Calculated properties

Q: What does r2SCAN give for a neutral Th-on-Fe antisite defect in Fe2ThCSi (Cmcm) (30-atom cell, from the pure elements) (remark: doubtful: it includes the strain energy of another functional's geometry)?
A: The ΔEf is 3.55 eV.

Task: estimate the LDA result for a neutral As-site vacancy (site 1 of 5) in Al2Ga4As5Sb (P3m1) (36-atom cell, from the pure elements) (remark: doubtful: it includes the strain energy of another functional's geometry).
Answer: ΔEf 3.63 eV

Task: estimate the r2SCAN+rVV10 result for a neutral Te interstitial in 2H-MoTe2 (P63/mmc) (24-atom cell, Te-rich).
Answer: ΔEf 3.86 eV

Q: What does r2SCAN give for a neutral native Si interstitial in GeSi15 (P3m1) (48-atom cell, Ge-rich) (remark: doubtful: it includes the strain energy of another functional's geometry)?
A: The ΔEf is 4.22 eV.

Task: estimate the WC result for a neutral N vacancy (site 4 of 4) in Sn3N4 (P31c) (28-atom cell, Sn-rich) (remark: doubtful: it includes the strain energy of another functional's geometry).
Answer: ΔEf 1.53 eV

Q: What does PET-OMat-S (machine-learned potential) give for a neutral N-site vacancy (site 3 of 4) in α-germanium(IV) nitride (28-atom cell, Ge-rich)?
A: The ΔEf is 2.29 eV.

Q: What does PBEsol give for a neutral Nb-on-Ta antisite defect in NbTaO5 (Pm) (28-atom cell, from the pure elements)?
A: The ΔEf is 0.68 eV.

Task: estimate the MACE-MPA-0 (machine-learned potential) result for the neutral O interstitial in hafnium mononitride (P63/mmc) (under -3% of biaxial strain in the (0001) plane, 36-atom cell, Hf-rich).
Answer: ΔEf -0.07 eV

Q: What does PET-OMAD-S (machine-learned potential) give for a neutral As-on-Ge antisite defect in GeAlAsSe (P4/mmm) (32-atom cell, from the pure elements)?
A: The ΔEf is 0.49 eV.

Task: estimate the PET-MAD-S 1.6 (machine-learned potential) result for a neutral F interstitial in Ge (R-3m) (under +2% of biaxial strain in the (111) plane, 32-atom cell, from the pure elements).
Answer: ΔEf -1.99 eV

Q: What does vdW-DF-cx give for a neutral O-site vacancy (site 3 of 4) in BST50 (Pm) (30-atom cell, from the pure elements)?
A: The ΔEf is 5.97 eV.

Q: What does PET-OMat-S (machine-learned potential) give for a neutral S-site vacancy in tricobalt tetrasulfide (I41/amd) (28-atom cell, Co-rich)?
A: The ΔEf is 1.57 eV.